According to PBEsol, the (001) surface of CoGe [Pnma] (6.0 Å film) has a density of states within about 0.2 eV of the Fermi level of 0.747 states/eV per atom.

At the HSEsol level, intermetallic La2PtPd2(100) [Immm] (d_slab = 12.4 Å) (remark: doubtful) shows a density of states within about 0.2 eV of the Fermi level of 0.438 states/eV per atom.